First-principles data

formula & symmetry & theory & density of states N(E) averaged over approximately EF ± 0.2 eV [states/eV per atom] & Fermi velocity averaged over the Fermi surface [10⁵ m/s] \\
\hline
Sr2N & R-3m & r2SCAN meta-GGA & 0.289 & 5.166 \\